Simulation summary

Formula & Theory & Remark & Result \\
\hline
SiICH$_2$CHCH$_2$ adsorbed on Si-terminated PtSi(011) (axes b < a < c) & rev-vdW-DF2 & this method missed its lab check & formation energy (gas-phase reference states: CH$_4$, SiH$_4$, HI, H$_2$) 0.17 eV \\
SiH adsorbed on the Ru (0001) facet & RPBE//rev-vdW-DF2 & the same calculation in rev-vdW-DF2 missed its lab check & formation energy w.r.t. SiH$_4$(g) + H$_2$(g) -1.22 eV \\